Compound	Symmetry	Case	Method	Result
BaMoV2O8	P-3m1	-	PBEsol	largest local magnetic moment (spin contribution) 0.991 Bohr magnetons
triclinic C10HgMn2O10	P-1	(010) biaxial strain, ε_∥ = +4.5%, ε_⊥ = 0	r2SCAN+rVV10	average nearest-neighbor distance ⟨d_NN⟩ 1.268 angstrom; minimum first-shell coordination distance d_min of O 1.145 angstrom; maximum first-shell bond length around oxygen 1.148 angstrom
orthorhombic Al5AuMoTi	Pmm2	-	r2SCAN	elastic-constant Debye temperature T_D 469.8 K
monoclinic La4SbSnTe2	P2/m	-	PBEsol	formation enthalpy -1.34 eV per atom
tetragonal FeMn4Ni4Pt	P4mm	(001) biaxial strain, ε_∥ = +1.6%, ε_⊥ = 0	PBEsol	average nearest-neighbor distance ⟨d_NN⟩ 2.503 angstrom; minimum first-shell coordination distance d_min of Pt 2.573 angstrom; maximum first-shell bond length around platinum 3.018 angstrom
trigonal S7Se3Sn4Zr	P3m1	-	HSE06	calculated E_gap 1.29 eV
C10H4F2O2Se	Pnma	-	HSE06+D3	crystallographic density D_x 2.026 g cm⁻³; average nearest-neighbor distance ⟨d_NN⟩ 1.265 angstrom; lattice parameter a 20.19 angstrom; b lattice parameter 11.41 angstrom; unit cell dimension c 3.886 angstrom; mean distance d_avg of the 2 nearest atoms from the Se site 1.850 angstrom
cubic GaNiW6	Pm-3	(110) in-plane biaxial strain of +3.6%	r2SCAN	density of states within about 0.2 eV of the Fermi energy 0.579 states/eV per atom; total energy per atom referenced to zero strain 53.20 meV atom⁻¹; average in-plane stress (tensile positive) 14.89 GPa